First-principles data

alpha-quartz SiO2 (P3221), interstitial O, charge +1, spin 1/2, about C1 symmetry, nucleus: O with 2 Si at 1.58 to 1.64 Å, 3.34 Å from the atom with the most spin
functional: hybrid DFT (HSE06)
¹⁷O A-tensor eigenvalue of smallest magnitude: 1.76 MHz
principal component of A(¹⁷O) with the second-largest magnitude: 1.84 MHz
largest-magnitude principal value of the ¹⁷O hyperfine tensor: -7.29 MHz
A$_{iso}$^core(¹⁷O): 2.28 MHz